DFT results

[r2SCAN+rVV10] wurtzite Zn0.67Mg0.33O with Si on 2.08% of the cation sites and compensating vacancies on 2.08% of the cation sites, stress-free, one quasi-random Zn30Mg16SiO48 cell: mean Z* of O normal to the c axis = -1.95 e, mean BEC of O along c = -2.01 e